DFT results

Rb$_2$AlF$_5$ (dirubidium pentafluoroaluminate) [P4/mmm] by DFT (r2SCAN) → mean atomic volume 18.0 Å^3/atom